Crystal, System, Theory, Remark, Result
amorphous InGaZnO4 (cooled at 3 K/ps), "Ga atom (bonded to 5 O at 1.83 to 2.06 Å), defect-free, quenched sample 4", LAK on r2SCAN geometries, such values missed their lab check; a learned potential made the glass, C_Q (e²qQ/h) of ⁷¹Ga 21.2 MHz
"amorphous mixed oxide of indium, gallium and zinc in the atomic proportions 1:3:2", "Ga atom (bonded to 5 O; 2.55 Å from the defect) at interstitial H (charge -1; as a hydroxyl; nearest metals Zn at 2.4 Å, Zn at 2.5 Å, Ga at 2.5 Å, Zn at 2.8 Å and In at 3.1 Å)", HSE06 on r2SCAN geometries, "such values missed their lab check; a learned potential made the glass; metals trap two of the electrons, and in HSE06 such forms are almost never as stable as charge +1; includes a lasting rearrangement of the glass", C_Q (e²qQ/h) of ⁷¹Ga 14.7 MHz
amorphous form of Ga2O3, "Ga atom (bonded to 4 O; 3.69 Å from the defect) at an O vacancy (charge +2; the missing O was bonded to 3 Ga; nearest metals Ga at 2.1 Å, Ga at 2.4 Å, Ga at 3.0 Å, Ga at 3.2 Å and Ga at 3.5 Å)", HSE06 on r2SCAN geometries, "such values missed their lab check; a learned potential made the glass; the structure isn't a minimum in HSE06; includes a lasting rearrangement of the glass; the sign means little, as η is near 1", C_Q (e²qQ/h) of ⁷¹Ga -16.0 MHz
a-In-Ga-O (cation ratio In:Ga = 3:1), "Ga atom (bonded to 4 O; 3.51 Å from the defect) at an O vacancy holding two H (charge +2; as one H on metal and a hydroxyl; the missing O was bonded to 1 In and 2 Ga; nearest metals In at 1.8 Å, Ga at 1.8 Å, Ga at 2.7 Å, Ga at 2.9 Å and Ga at 3.5 Å)", r2SCAN, such values missed their lab check; a learned potential made the glass, C_Q (e²qQ/h) of ⁷¹Ga -14.9 MHz; ηQ 0.27
"amorphous mixed oxide of indium, gallium and zinc in the atomic proportions 2:1:1", "Ga atom (bonded to 4 O; to 5 O without the defect; 2.36 Å from the defect) at an O vacancy holding one H (charge +1; as H on metal; the missing O was bonded to 2 Ga and 1 Zn; nearest metals Ga at 1.9 Å, Zn at 1.9 Å, Ga at 2.4 Å, Ga at 2.4 Å and Ga at 3.4 Å)", HSE06 on r2SCAN geometries, such values missed their lab check; a learned potential made the glass, C_Q (e²qQ/h) of ⁷¹Ga 24.4 MHz